{"formula": "orthorhombic Ca3NAs", "case": "(001) surface plane, film 13.3 angstroms in thickness", "xc": "HSE06", "electron affinity [eV]": 1.41}
{"formula": "SiO2 (silica)", "sg": "Pna21, #33", "case": "(010) surface plane, film 7.1 angstroms in thickness", "xc": "PBE", "surface energy [J/m2]": 1.87, "experiment": "SiO2 (amorphous): mean surface energy 0.26 J/m² (296 K, total surface energy, anhydrous, heat of solution)"}
{"formula": "MgZn3O4", "sg": "Pm-3m", "case": "P substituting for O (next to 2 Mg and 4 Zn), 1 in 16", "xc": "PBE", "remark": "doubtful: it includes the strain energy of another functional's geometry", "substitution energy [eV]": 6.66}
{"formula": "cesium tin lead fluoride Cs4Sn3PbF12", "sg": "Im-3m, #229", "xc": "PBE", "remark": "doubtful: it includes the strain energy of another functional's geometry", "energy of mixing from CsPbF3 and CsSnF3 in the Pm-3m structure [meV/atom]": 0.296}
{"formula": "WMoS4", "sg": "R3m", "case": "neutral F interstitial, 24-atom cell", "xc": "PBE+D3(BJ)", "largest shift of a host atom [Å]": 0.221}
{"formula": "Bi13O20", "sg": "I23", "case": "neutral Bi vacancy (4-fold site), 33-atom cell, Bi-rich", "xc": "r2SCAN", "formation energy [eV]": 5.70}
{"formula": "intermetallic IrRh", "sg": "Pmmm, #47", "xc": "PET-OMAD-S (machine-learned potential)", "formation energy [eV/atom]": -0.01}
{"formula": "Pd (palladium)", "xc": "LDA", "remark": "doubtful: the average over energy may be far from the value at the Fermi level itself, and can even change the other way", "density of states within about 0.2 eV of the Fermi level [states/eV per atom]": 2.060}
{"formula": "Si3Ge2Sn", "sg": "Cm, #8", "xc": "PET-OMat-S (machine-learned potential)", "shear modulus (Hill average) [GPa]": 43.13, "Young's modulus (Hill average) [GPa]": 105.9}
{"formula": "scandium gallium nitride ScGaN2", "sg": "C2/m, #12", "xc": "optB88-vdW", "theoretical band gap [eV]": 1.50}
{"formula": "PbBrI", "sg": "R3m, #160", "case": "2D sheet, 2-layer slab", "xc": "vdW-DF-cx", "remark": "doubtful", "ionization potential [eV]": 6.47}
{"formula": "scandium aluminum gallium oxide Sc2AlGaO6", "sg": "Cm, #8", "xc": "PBE", "remark": "doubtful", "hole mass (harmonic mean over directions) [m_e]": 2.323}